Calculated properties

| Crystal | Symmetry | System | Method | Result | observed |
|---|---|---|---|---|---|
| Co$_{7}$Ge | No. 225 | - | MACE-MPA-0 (machine-learned potential) | minimum optical phonon frequency ω$_{min}$ at the Γ point (imaginary modes negative) 104.7 1/cm | - |
| Au$_{3}$Ag$_{4}$ | No. 71 | - | r2SCAN meta-GGA | minimum optical phonon frequency ω$_{min}$ at the Γ point (imaginary modes negative) 34.69 1/cm | - |
| chalcopyrite ZnSnP$_{2}$ | No. 122 | - | DFT-LDA | minimum optical phonon frequency ω$_{min}$ at the Γ point (imaginary modes negative) 83.02 1/cm | - |
| PtNiGe2Si2 | R-3m | -1.2% uniaxial strain along [0001] | r2SCAN meta-GGA | minimum optical phonon frequency ω$_{min}$ at the Γ point (imaginary modes negative) 58.39 1/cm | - |
| Li$_{2}$ClBr | No. 115 | at a pressure of 0.5 GPa | r2SCAN meta-GGA | minimum optical phonon frequency ω$_{min}$ at the Γ point (imaginary modes negative) 88.37 1/cm; mean electronic dielectric constant ε$_{∞}$ 2.558; zero-frequency electronic refractive index (directional average) 1.599; signed birefringence (n$_{ε}$ − n$_{ω}$) -0.001 | - |
| RhCoP | No. 216 | - | HSE06 hybrid DFT | minimum optical phonon frequency ω$_{min}$ at the Γ point (imaginary modes negative) 293.5 1/cm | - |
| SrPtGe$_{3}$ | No. 107 | under uniaxial strain of +3.6% in the [001] direction, other dimensions fixed | PET-MAD-S 1.6 (machine-learned potential) | minimum optical phonon frequency ω$_{min}$ at the Γ point (imaginary modes negative) 81.37 1/cm | - |
| NbPt | Pmma | +5.4% shear strain between [010] and [001] | PET-OMat-S (machine-learned potential) | minimum optical phonon frequency ω$_{min}$ at the Γ point (imaginary modes negative) 78.15 1/cm | - |
| Pb$_{2}$GeSn | No. 115 | - | DFT-LDA | minimum optical phonon frequency ω$_{min}$ at the Γ point (imaginary modes negative) 21.88 1/cm | - |
| AlP | No. 136 | uniaxial strain ε = -3% along [001] | DFT (PBEsol) | minimum optical phonon frequency ω$_{min}$ at the Γ point (imaginary modes negative) 43.59 1/cm; lattice thermal conductivity at 300 K, averaged over x, y and z 34.71 W/m-K; κ$_{lat}$ ⊥ c at 300 K 30.73 W/m-K; lattice thermal conductivity κ$_{L}$ along c at 300 K 42.66 W/m-K; directionally averaged lattice thermal conductivity at 300 K without isotope scattering 34.71 W/m-K | unstrained AlP (F-43m): thermal conductivity = 0.9 W/(cm K) (300 K); unstrained AlP (zincblende, F-43m): thermal conductivity = 0.9 W/(cm K) |
| B4PSb3 | R3m | - | DFT (PBEsol) | minimum optical phonon frequency ω$_{min}$ at the Γ point (imaginary modes negative) 76.49 1/cm | - |
| In$_{3}$Al$_{2}$AsSb$_{4}$ | No. 160 | at a pressure of 4.5 GPa | SevenNet-l3i5 (machine-learned potential) | minimum optical phonon frequency ω$_{min}$ at the Γ point (imaginary modes negative) 11.36 1/cm | - |